[derived from perturbation theory for the dielectric response (r2SCAN)] ZrTiS6 (Pm): birefringence within the layers = 0.312
[an optimally tuned hybrid (PBE-based)] In2ICl (R-3m): tuned share of exact exchange at short range = 35.9 %, spread of the Wannier function that it's tuned on = 2.86 Å²